{"compound": "TiSi2", "space_group": "Cmcm", "system": "He migration by the interstitial mechanism, in the slowest direction, along [010]", "method": "r²SCAN + harmonic transition-state theory", "remark": "not checked against measurements; the barrier within one plane is at rougher settings; most of the impurity would be trapped at vacancies, so a measured diffusivity would be lower; reaching this path from the most stable site may cost more", "common logarithm of the diffusion constant in m² s⁻¹ at 100 °C": -26.8, "common logarithm of the diffusion constant in m² s⁻¹ at 400 °C": -16.8, "common logarithm of the diffusion constant in m² s⁻¹ at 800 °C": -12.1, "diffusion activation energy Q (from the slope of the Arrhenius plot at 400 °C) [eV]": 1.68, "log₁₀[D₀/(m² s⁻¹)] at 400 °C": -4.2}
{"compound": "tantalum disilicide", "space_group": "P6₂22", "system": "interstitial B (Bᵢ) diffusion, [001] direction, where diffusivity is lowest", "method": "r²SCAN+rVV10 + harmonic transition-state theory on rescaled r²SCAN geometries and vibrations", "remark": "not checked against measurements; most of the impurity would be trapped at vacancies, so a measured diffusivity would be lower", "common logarithm of the diffusion constant in m² s⁻¹ at 100 °C": -35.6, "common logarithm of the diffusion constant in m² s⁻¹ at 400 °C": -22.3, "common logarithm of the diffusion constant in m² s⁻¹ at 800 °C": -16.2, "diffusion activation energy Q (from the slope of the Arrhenius plot at 400 °C) [eV]": 2.20, "log₁₀[D₀/(m² s⁻¹)] at 400 °C": -5.8}
{"compound": "zirconium disilicide", "space_group": "Cmcm", "system": "interstitial Ar (Arᵢ) diffusion, kick-out configuration with Ar in place of Si at the energy minimum, transport along the fastest axis [100]", "method": "RPBE + harmonic transition-state theory on rescaled r²SCAN geometries and vibrations", "remark": "not checked against measurements; the small cell strains the saddle, raising its energy; one saddle of the network is mostly a move of host atoms, with an assumed prefactor; most of the impurity would be trapped at vacancies, so a measured diffusivity would be lower; reaching this path from the most stable site may cost more", "common logarithm of the diffusion constant in m² s⁻¹ at 100 °C": -16.5, "common logarithm of the diffusion constant in m² s⁻¹ at 400 °C": -12.3, "common logarithm of the diffusion constant in m² s⁻¹ at 800 °C": -10.4, "diffusion activation energy Q (from the slope of the Arrhenius plot at 400 °C) [eV]": 0.69, "log₁₀[D₀/(m² s⁻¹)] at 400 °C": -7.1}
{"compound": "IrSi", "space_group": "Pnma", "system": "He migration by the interstitial mechanism, on the way He takes a site of Si and pushes that atom out, in the slowest direction, along [001]", "method": "PBEsol + harmonic transition-state theory on rescaled r²SCAN geometries and vibrations", "remark": "not checked against measurements; the barrier within one plane is at rougher settings; one hop wasn't confirmed by a DFT saddle, so a barrier may be higher; most of the impurity would be trapped at vacancies, so a measured diffusivity would be lower", "common logarithm of the diffusion constant in m² s⁻¹ at 100 °C": -28.5, "common logarithm of the diffusion constant in m² s⁻¹ at 400 °C": -18.0, "common logarithm of the diffusion constant in m² s⁻¹ at 800 °C": -13.2, "diffusion activation energy Q (from the slope of the Arrhenius plot at 400 °C) [eV]": 1.74, "log₁₀[D₀/(m² s⁻¹)] at 400 °C": -5.0}